Computed values

1. P at the coherent interface of Ir(111) with Ru(0001), one solute atom per 0.77 nm², matched at 1:1 surface cells, rotated by 0°, Ru strained by 0.5% and 0.5%: RPBE (remark: the same calculation in r2SCAN missed its lab check; an idealized interface, with no sites tried inside the Ru; the conductor would break within itself first) Δ(2γ_int) per solute atom in the Rice-Wang model, solute on the Ru fracture surface (negative = embrittling) -3.21 eV